Formula, Symmetry, Method, Remark, Pugh ratio (K/G), Longitudinal sound velocity vL [km s⁻¹], Transverse speed of sound [km s⁻¹], Average sound velocity [km s⁻¹], Debye temperature θD [K], Minimum lattice thermal conductivity [W m-1 K-1]
orthorhombic Al2GaPdSc3Ge2, Amm2, DFT (r2SCAN), "metallic, and in good metals electrons carry most of the heat", 1.67, 5.96, 3.44, 3.82, 439, 1.1